Simulation summary

crystal & symmetry & functional & total energy with respect to the Pa3̄ structure [meV per atom] \\
\hline
rutile-type SiO₂ & - & MACE-MPA-0 (machine-learned potential) & -369.1 \\
CO₂-III & Cmce & DFT-LDA & 9.94 \\
CTe₂ & Pbcn & rVV10 & -2.75 \\